Calculated properties

| crystal | symmetry | system | theory | remark | result |
|---|---|---|---|---|---|
| Sr3Cr2O8 | C2 | neutral Sr vacancy (8-fold site), 26-atom cell, from the pure elements | HSE06 | doubtful: it includes the strain energy of another functional's geometry | formation energy 6.48 eV |
| ScAuAg | - | (110) film, about 7 Å thick | HSE06 | - | density of states within about 0.2 eV of the Fermi level 0.524 states/eV per atom |
| FeAl6Si2 | P-62m | (10-10) surface, 17.3 Å film | LDA | - | work function 4.12 eV |
| Hf$_3$SiN | - | (110) film, ≈10-Å-thick layer with the outermost Hf substituted by Ti, indices in the ordered crystal's lattice basis | HSE06 | - | net magnetic moment 0.11 μB per atom |